First-principles data

Co3RhSe8 (No. 12)
functional: r2SCAN+rVV10
mean Co Bader volume: 10.2 Å³
mean Rh Bader volume: 15.0 Å³
mean Se Bader volume: 21.6 Å³

CsLiThS3 (No. 63)
functional: HSE06
theoretical smallest direct band-gap energy Eg,dir: 3.74 eV
theoretical Eg (with SOC): 3.70 eV
theoretical SOC-corrected minimum direct gap: 3.74 eV

ScCoAl2 (Cmcm)
functional: r²SCAN
CIELAB lightness: 79
redness (a*): -2
b* coordinate in CIELAB colour space: -1
chroma C*: 2

Sc3Ge2 (No. 148)
functional: r²SCAN
3d-projected local density of states at the Fermi level per eV per scandium atom: 0.84
4s-projected local density of states at the Fermi level per eV per germanium atom: 0.005
4p-projected local density of states at the Fermi level per eV per germanium atom: 0.070

C16H6CoN10 (P21/c)
functional: HSE06
theoretical band gap: 3.44 eV

Cu5Sb (No. 65)
functional: r²SCAN
elastic stiffness constant C44: 49.4 GPa
elastic stiffness constant C55: 56.6 GPa
elastic stiffness constant C66: 51.1 GPa

AmTeO5 (No. 2)
functional: r²SCAN
hole effective mass at 8° from [110]: 3.4 m_e
hole effective mass at 10° from [1−10]: 9.7 m_e

Fr2LiF3 (No. 12)
functional: HSE06
theoretical band gap: 7.02 eV

Pu2HCl8 (No. 2)
functional: HSE06
theoretical smallest direct band-gap energy Eg,dir: 0.34 eV

Ra2AgF8 (No. 71)
functional: r2SCAN shifted to the HSE06 gap
long-wavelength index of refraction: 1.73
electronic dielectric constant: 2.99
real part of the complex refractive index at 589 nm: 1.79
optical birefringence (λ → ∞): 0.317
refractive-index anisotropy at 589 nm: 0.383
constringence: 15

ZnSe2O5 (No. 60)
functional: r²SCAN
zz component of the Zn electric-field-gradient tensor in its principal axis system: -1.95 ×10²¹ V/m²
η of the EFG at Zn: 0.20
absolute value of the nuclear quadrupole coupling constant of zinc: 5.76 MHz
highest zero-field quadrupole resonance frequency of the Zn nuclei: 1.71 MHz
zz component of the Se electric-field-gradient tensor in its principal axis system: -36.8 ×10²¹ V/m²
η of the EFG at Se: 0.47

LaAl2B28 (No. 1)
functional: HSE06
theoretical Eg (with SOC): 0.27 eV

Cr4RuIr3 (No. 139)
functional: r²SCAN
average on-site plus induced spin moment μs per Cr: 2.24 μB

Dy5(BO3)2F9 (No. 15)
functional: HSE06
remark: 4f levels left out
theoretical smallest direct band-gap energy Eg,dir: 7.98 eV

Ti8TaNb2 (No. 12)
functional: r²SCAN
on-site magnetic moment m_Ta: 0.22 μB

MgRhTeO6 (No. 163)
functional: r²SCAN
DOS at EF: 0.34 per eV per atom